{"compound": "In₃Pt₂Ti₂Y", "space_group": "Amm2", "method": "r²SCAN", "Pt-site Vzz [×10²¹ V/m²]": 14.9, "electric field gradient asymmetry η at the platinum nucleus": 0.21}
{"compound": "Cd₄Te₃Se", "space_group": "Pmm2", "method": "r2SCAN+rVV10", "rms displacement of Se along the a axis at 298 K [angstrom]": 0.129, "rms displacement u_rms of Se along [010] at T = 298 K [angstrom]": 0.132, "√⟨u_c²⟩ of Se at 298 K [angstrom]": 0.144}
{"compound": "Rh5Pt6In", "space_group": "Cmmm", "method": "r2SCAN+SOC", "magnetocrystalline anisotropy constant [MJ/m³]": 0.30, "magnetic anisotropy energy (MAE) [meV per magnetic atom]": 0.067}
{"compound": "alpha-SnS", "space_group": "Pnma", "method": "HSE06+SOC", "Seebeck coefficient at zero doping and T = 300 K [μV/K]": -108}
{"compound": "P6/mmm ZrB₂(112̄0) on top of P4₂/mbc PdSe(110)", "method": "r2SCAN+rVV10 with HSE06 band edges", "remark": "this method failed a lab check: a barrier's change between two metals on one substrate", "electron injection barrier [eV]": 0.15}
{"compound": "Pd₅Rh₄Fe₄", "space_group": "I4/m", "method": "r2SCAN+SOC", "magnetocrystalline anisotropy constant [MJ/m³]": 0.18, "magnetic anisotropy energy (MAE) [meV per magnetic atom]": 0.050, "μ₀H_a [T]": 0.37, "magnetic hardness parameter √(K/(μ₀M_s²))": 0.39, "theoretical (BH)_max [kJ/m³]": 248}
{"compound": "tetragonal perovskite TaSrO₂N", "system": "mobile electrons", "method": "HSE06+SOC", "thermoelectric power at 300 K and a carrier density of 1e+18 cm⁻³ [μV/K]": -510, "thermoelectric power at 300 K and a carrier density of 1e+19 cm⁻³ [μV/K]": -319, "thermoelectric power at 300 K and a carrier density of 1e+20 cm⁻³ [μV/K]": -161, "thermoelectric power at 300 K and a carrier density of 1e+21 cm⁻³ [μV/K]": -47}
{"compound": "Te₄O₉", "space_group": "R3̄", "system": "C-for-O substitution, site 18f at 0.03 0.77 0.55, in equilibrium with the phases into which the crystal would decompose", "method": "r2SCAN+rVV10 with HSE06 band edges", "remark": "further charges may be stable", "formation energy in the +3 charge state with the Fermi level at the valence band maximum [eV]": 0.32}
{"compound": "Sc₂Se₃O₉", "space_group": "P6₃/m", "system": "Hf-for-Sc substitution, in the growth that favours it most", "method": "r2SCAN with HSE06 band edges", "formation energy in the +1 charge state with the Fermi level at the valence band maximum [eV]": -2.05, "formation energy in the 0 charge state with the Fermi level at the valence band maximum [eV]": 2.13, "formation energy in the -1 charge state with the Fermi level at the valence band maximum [eV]": 5.99}
{"compound": "Ga₂Au₈Cr", "space_group": "C2/m", "method": "r2SCAN+SOC", "μ_orb of Cr (spins ∥ b) [μ_B]": -0.020, "orbital moment per Cr atom for M ∥ [1 0 0.04] [μ_B]": -0.027}
{"compound": "VBSe₃", "space_group": "R3̄", "method": "r2SCAN+SOC", "orbital magnetic moment of selenium with spins along the a axis [μ_B]": 0.006}
{"compound": "P4/mmm BaNb₄O₆(001) covered by I4₁md NbAs(001)", "method": "r2SCAN+rVV10", "remark": "the work of separation and contact potential missed their lab checks", "separation work [J m⁻²]": 0.87, "shortest interatomic distance across the interface [angstrom]": 2.83}
{"compound": "NiCo", "space_group": "C2/m", "method": "r²SCAN", "universal anisotropic index": 0.65}
{"compound": "monoclinic ZrO2", "space_group": "P21/c", "system": "Cl on O's site next to Sr on Zr's site", "method": "HSE06", "remark": "Cl_O–Sr_Zr(+1) is lower with its parts further apart", "net spin moment at charge +1 [μ_B]": 0}
{"compound": "IrCaSrO₆", "space_group": "P3̄1c", "system": "Ir-193 Mossbauer data", "method": "r²SCAN", "QS(Ir) [mm/s]": 1.00, "Ir-site Vzz [×10²¹ V/m²]": 6.52, "electric field gradient asymmetry η at the iridium nucleus": 0.00}
{"compound": "Ba₈SbP₄", "space_group": "F4̄3m", "method": "r2SCAN+rVV10", "E_above_hull [meV atom⁻¹]": 133, "cohesive energy per atom [eV/atom]": 3.79, "energy of formation including the spin-orbit interaction [eV/atom]": -1.112}
{"compound": "ZnBi₂F₈", "space_group": "C2/m", "system": "holes", "method": "HSE06+SOC", "thermoelectric power at 600 K and a carrier density of 1e+18 cm⁻³ [μV/K]": 726, "thermoelectric power at 600 K and a carrier density of 1e+19 cm⁻³ [μV/K]": 527, "thermoelectric power at 600 K and a carrier density of 1e+20 cm⁻³ [μV/K]": 330, "thermoelectric power at 600 K and a carrier density of 1e+21 cm⁻³ [μV/K]": 139}
{"compound": "Tl3Mg2NpSe6", "space_group": "C2/m", "method": "r2SCAN+rVV10", "avg. Bader charge (Tl) [e]": 0.56, "avg. Bader charge (Mg) [e]": 1.68, "avg. Bader charge (Np) [e]": 1.87, "avg. Bader charge (Se) [e]": -1.15}
{"compound": "PtPdV", "space_group": "Imm2", "method": "r2SCAN+SOC", "magnetocrystalline anisotropy constant [MJ/m³]": 2.12, "magnetic anisotropy energy (MAE) [meV per magnetic atom]": 0.57}
{"compound": "AuNiF", "space_group": "Pmn2₁", "system": "Au-197 Mossbauer data", "method": "r²SCAN", "QS(Au) [mm/s]": 2.52, "Au-site Vzz [×10²¹ V/m²]": 23.5, "electric field gradient asymmetry η at the gold nucleus": 0.23}
{"compound": "Al₂Ir₂CoFeV₂", "space_group": "P4̄m2", "method": "r2SCAN+SOC", "V orbital moment for magnetization along the c axis [μ_B]": -0.014, "Fe orbital moment for magnetization along the c axis [μ_B]": 0.035, "Co orbital moment for magnetization along the c axis [μ_B]": 0.025, "orbital magnetic moment of iron with spins along the a axis [μ_B]": 0.023, "orbital magnetic moment of cobalt with spins along the a axis [μ_B]": 0.026}
{"compound": "TaNb2V", "space_group": "P4/mmm", "method": "r²SCAN", "universal anisotropic index": 0.41}
{"compound": "Pd₉Fe₂Te", "space_group": "P4/mmm", "method": "r2SCAN+SOC", "Fe orbital moment for magnetization along the c axis [μ_B]": 0.054, "Fe orbital moment for magnetization along [110] [μ_B]": 0.062}
{"compound": "Pnma GeS(001) covered by I4₁md NbP(001)", "method": "r2SCAN+rVV10", "remark": "this method failed a lab check: work of separation", "separation work [J m⁻²]": 1.09}
{"compound": "moskvinite-(Y) (YNa₂KSi₆O₁₅)", "system": "at 600 K", "method": "r²SCAN", "median phonon MFP for thermal transport [nm]": 3.5, "κ-weighted median phonon relaxation time [ps]": 1.3}
{"compound": "Au₂AgSc₂", "space_group": "P4/mbm", "method": "r²SCAN", "Au-site Vzz [×10²¹ V/m²]": 20.5, "electric field gradient asymmetry η at the gold nucleus": 0.49, "Au quadrupolar coupling magnitude [MHz]": 272, "highest pure quadrupole resonance frequency of gold [MHz]": 141}
{"compound": "Tl₃BSe₃", "space_group": "P2₁/m", "system": "Si-for-B substitution", "method": "DD-RSH-CAM", "remark": "further charges may be stable", "E(+/-) - E_VBM [eV]": 0.81, "E_CBM - E(+/-) [eV]": 0.50}
{"compound": "Ga₂CoLa₃", "space_group": "C2/c", "method": "r²SCAN", "enthalpy of formation [eV/atom]": -0.43}
{"compound": "amorphous Ti0.9Tb0.1O1.95 on 4H-SiC", "method": "r2SCAN with hybrid band edges", "remark": "a learned potential made the glass; this method failed a lab check: barrier for electrons; 4f levels left out", "conduction-edge offset (Ti₀.₉Tb₀.₁O₁.₉₅ relative to 4H-SiC) [eV]": -0.295}
{"compound": "RuCoCa₂O₆", "space_group": "P1̄", "method": "HSE06", "magnitude of the largest Co magnetic moment within atomic spheres [μ_B]": 3.03, "magnitude of the largest Ru magnetic moment within atomic spheres [μ_B]": 1.57, "magnitude of the largest O magnetic moment within atomic spheres [μ_B]": 0.18}
{"compound": "Sc7Ir2Te2", "space_group": "Imm2", "system": "193Ir Mössbauer spectrum", "method": "r²SCAN", "QS(Ir) [mm/s]": 5.36, "Ir-site Vzz [×10²¹ V/m²]": 33.1, "electric field gradient asymmetry η at the iridium nucleus": 0.55}
{"compound": "PdVTi₂", "space_group": "P4/mmm", "method": "r²SCAN", "remark": "With all its spins parallel, the crystal lies 17 meV per spin above this order in r2SCAN, which is far more than in the model. So its spins don't follow the model, and none of these values can be relied on", "Curie–Weiss temperature [K]": 102}